Calculated properties

ZrSeS on Mo0.75W0.25S2
functional: HSE06 with r2SCAN's spin-orbit shift
computed lower sheet's gap: 2.064 eV
computed upper sheet's gap: 1.376 eV

Ag(111) on TiO2(101) (anatase structure)
functional: r2SCAN+rVV10
spacing: 2.26 Å